hybrid DFT (HSE06) gives the (100) surface of TaNbIn (I4mm, tetragonal) (d_slab = 5.2 Å) (remark: doubtful: it includes the strain energy of another functional's geometry) a surface energy of 2.28 J/m². DFT-PBEsol predicts that the (10-10) surface of Hf6AlAs2 (P-62m, hexagonal) (d_slab = 18.8 Å) has a surface energy of 1.93 J/m². r2SCAN+D3(BJ)-ATM gives the (010) surface of SrLaAgSTe2 (Cmcm, orthorhombic) (d_slab = 7.2 Å) a surface energy of 0.60 J/m². hybrid DFT (HSE06) predicts that the (100) surface of CdZn2SSe2 (I-4m2, tetragonal) (d_slab = 4.0 Å) has a surface energy of 0.27 J/m². r2SCAN+SOC predicts that the (110) surface of MgY2Ag (P4/mmm, tetragonal) (d_slab = 5.2 Å) (remark: doubtful: it includes the strain energy of another functional's geometry) has a surface energy of 1.06 J/m². DFT (r2SCAN) predicts that the (001) surface of MgV2O6 (C2/c, monoclinic) (d_slab = 5.4 Å) has a surface energy of 0.81 J/m². HISS gives the (11-20) surface of VTi3C3N (R3m) (4.5 Å film) (remark: doubtful: it includes the strain energy of another functional's geometry) a surface energy of 3.96 J/m². DFT (LDA) predicts that the (010) surface of Ga4NP2As (Cm) (7.4 Å film) (remark: doubtful: it includes the strain energy of another functional's geometry) has a surface energy of 0.80 J/m².